Simulation summary

At the HSE06 level, RhCo (space group I41/amd) (remark: doubtful: it includes the strain energy of another functional's geometry) shows a formation enthalpy of -0.15 eV atom⁻¹.
According to LDA, MoW2O8 (space group Amm2) (remark: doubtful: it includes the strain energy of another functional's geometry) has a formation enthalpy of -2.46 eV atom⁻¹.
At the r²SCAN level, V6RhNi (space group Pm-3) shows a formation enthalpy of -0.26 eV atom⁻¹.
According to LAK, KIrTeSe (space group C2/m) (remark: doubtful: it includes the strain energy of another functional's geometry) has a formation enthalpy of -0.67 eV atom⁻¹.
At the MACE-MPA-0 (machine-learned potential) level, Mg8TaNb3O18 (space group P3) shows a formation enthalpy of -2.88 eV atom⁻¹.
According to r²SCAN, W2ReMoSn2 (space group Cmcm) has a formation enthalpy of 0.08 eV atom⁻¹.
At the LAK level, Y2Sc2BiTe3 (space group Cmmm) (remark: doubtful: it includes the strain energy of another functional's geometry) shows a formation enthalpy of -1.04 eV atom⁻¹.
At the SCAN level, GeP2 (germanium diphosphide) (space group Pa-3) (remark: doubtful: it includes the strain energy of another functional's geometry) shows a formation enthalpy of 0.08 eV atom⁻¹.
At the r²SCAN level, ZnSc2Se4 (space group Fd-3m) shows a formation enthalpy of -1.64 eV atom⁻¹.
At the HSE06 level, BaSO4 (barium sulfate) (space group Pnma) shows a formation enthalpy of -2.35 eV atom⁻¹. As measured, it has a formation enthalpy of -1464.4 kJ/mol (298 K).
At the LDA level, La2Pd2Au3 (space group C2/m) (remark: doubtful: it includes the strain energy of another functional's geometry) shows a formation enthalpy of -0.74 eV atom⁻¹.
At the PET-MAD-S 1.6 (machine-learned potential) level, KLiHgF6 (space group P312) shows a formation enthalpy of -1.96 eV atom⁻¹.
According to PBEsol, 6H-BaFeO3 (space group P63/mmc) has a formation enthalpy of -2.08 eV atom⁻¹.
At the MACE-MPA-0 (machine-learned potential) level, Ca3Tl4Al2 (space group C2/m) shows a formation enthalpy of -0.25 eV atom⁻¹.
At the HSE06 level, TaVSi (space group P4/nmm) (remark: doubtful: it includes the strain energy of another functional's geometry) shows a formation enthalpy of -0.73 eV atom⁻¹.
At the PBEsol+D3(BJ) level, BaSrGeAs2 (space group P2_1) shows a formation enthalpy of -0.92 eV atom⁻¹.
At the PBEsol level, NdIrSi3 (space group I4mm) shows a formation enthalpy of -0.89 eV atom⁻¹.
At the OFR2 level, ordered Ba0.75Sr0.25 (space group P-6m2) (remark: doubtful: it includes the strain energy of another functional's geometry) shows a formation enthalpy of 0.03 eV atom⁻¹.
At the optPBE-vdW level, Au3AgZn4 (space group R-3m) (remark: doubtful: it includes the strain energy of another functional's geometry) shows a formation enthalpy of -0.15 eV atom⁻¹.
At the r²SCAN level, YRhNiB2C (space group I-4m2) shows a formation enthalpy of -0.69 eV atom⁻¹.
At the SevenNet-l3i5 (machine-learned potential) level, Zn4RuO6 (space group R-3c) shows a formation enthalpy of -1.03 eV atom⁻¹.
At the PET-MAD-S 1.6 (machine-learned potential) level, Ra2ZnBi2 (space group Ibam) shows a formation enthalpy of -0.79 eV atom⁻¹.
According to PET-OMat-S (machine-learned potential), ordered FeTe0.75Se0.25S (space group Cm) has a formation enthalpy of -0.25 eV atom⁻¹.
According to optPBE-vdW, Y3LuCu4C4 (space group I-42m) (remark: doubtful: it includes the strain energy of another functional's geometry) has a formation enthalpy of -0.27 eV atom⁻¹.
According to PET-OMAD-S (machine-learned potential), ScNbSi (space group P4/nmm) has a formation enthalpy of -0.69 eV atom⁻¹.
According to r²SCAN, TaRu3Al2 (space group P4/mmm) has a formation enthalpy of -0.75 eV atom⁻¹.
At the LDA level, MgCdZnSe3 (space group P3m1) (remark: doubtful: it includes the strain energy of another functional's geometry) shows a formation enthalpy of -0.78 eV atom⁻¹.
At the PBEsol level, Sr4PbO6 (space group R-3c) shows a formation enthalpy of -2.37 eV atom⁻¹.
At the GAM level, Pb4CdTeSSe3 (space group Pm) (remark: doubtful: it includes the strain energy of another functional's geometry) shows a formation enthalpy of -0.29 eV atom⁻¹.
At the r²SCAN level, WRuNi2 (space group I4/mmm) shows a formation enthalpy of 0.02 eV atom⁻¹.
At the mBEEF level, Ce6CoSn2 (space group P-62m) (remark: doubtful: it includes the strain energy of another functional's geometry) shows a formation enthalpy of -0.36 eV atom⁻¹.
At the rev-vdW-DF2 level, As2OSeS (space group C2/m) shows a formation enthalpy of -0.49 eV atom⁻¹.